## Ta5AlGe2 (I4/mcm)
r²SCAN results
ε1 at 633 nm: 5.1
optical dielectric constant (imaginary part, 633 nm): 20

## Ca4ScAg5 (P4/mmm)
r²SCAN results
ε1 at 633 nm: -8.8
optical dielectric constant (imaginary part, 633 nm): 8.4

## WFe4Al (F-43m)
r²SCAN results
ε1 at 633 nm: 0.68
optical dielectric constant (imaginary part, 633 nm): 27

## SrLaAl4 (F-43m)
r²SCAN results
ε1 at 633 nm: -5.2
optical dielectric constant (imaginary part, 633 nm): 23

## hcp Cd
r²SCAN results
ε1 at 633 nm: -27
optical dielectric constant (imaginary part, 633 nm): 32

## Ti3BBi (Cmcm)
r²SCAN results
ε1 at 633 nm: 5.8
optical dielectric constant (imaginary part, 633 nm): 19

## ScPtAu2 (I-4m2)
r²SCAN results
ε1 at 633 nm: 7.5
optical dielectric constant (imaginary part, 633 nm): 29

## MoPd4Pt4 (I4/mmm)
r²SCAN results
ε1 at 633 nm: -18
optical dielectric constant (imaginary part, 633 nm): 42

## Ta3Au2 (I4/mmm)
r²SCAN results
ε1 at 633 nm: 8.6
optical dielectric constant (imaginary part, 633 nm): 22

## LaPdScSe3 (P2_1/m)
r²SCAN results
ε1 at 633 nm: 15
optical dielectric constant (imaginary part, 633 nm): 7.2

## Y2HfN3 (I4/mmm)
r²SCAN results
ε1 at 633 nm: -0.55
optical dielectric constant (imaginary part, 633 nm): 0.70

## KPt5Ge2 (Immm)
r²SCAN results
ε1 at 633 nm: -2.2
optical dielectric constant (imaginary part, 633 nm): 21

## NiPtIn4 (P4/mmm)
r²SCAN results
ε1 at 633 nm: -5.2
optical dielectric constant (imaginary part, 633 nm): 11

## BaGeP (Pmma)
r2SCAN+rVV10 results
ε1 at 633 nm: 5.5
optical dielectric constant (imaginary part, 633 nm): 7.5

## B2 FeRh
r²SCAN results
ε1 at 633 nm: 4.8
optical dielectric constant (imaginary part, 633 nm): 27

## Sc4Ni5Al (P4/mmm)
r²SCAN results
ε1 at 633 nm: -0.72
optical dielectric constant (imaginary part, 633 nm): 9.2

## SrMgPdZn2 (Imm2)
r²SCAN results
ε1 at 633 nm: -16
optical dielectric constant (imaginary part, 633 nm): 10

## CaLaIn4 (F-43m)
r²SCAN results
ε1 at 633 nm: -7.2
optical dielectric constant (imaginary part, 633 nm): 19

## Sr2Au4Sn3Sb (P-4m2)
r²SCAN results
ε1 at 633 nm: -5.0
optical dielectric constant (imaginary part, 633 nm): 14

## Ni4CuZn3 (R-3m)
r²SCAN results
ε1 at 633 nm: -8.9
optical dielectric constant (imaginary part, 633 nm): 15

## BaGe5 (Imma)
r²SCAN results
ε1 at 633 nm: 6.3
optical dielectric constant (imaginary part, 633 nm): 24

## YMg11Al (C2/m)
r²SCAN results
ε1 at 633 nm: -26
optical dielectric constant (imaginary part, 633 nm): 24

## LaPd2Al3 (P6/mmm)
r²SCAN results
ε1 at 633 nm: 0.11
optical dielectric constant (imaginary part, 633 nm): 16

## Mg6ZnIn2 (P4_2/mnm)
r²SCAN results
ε1 at 633 nm: -34
optical dielectric constant (imaginary part, 633 nm): 17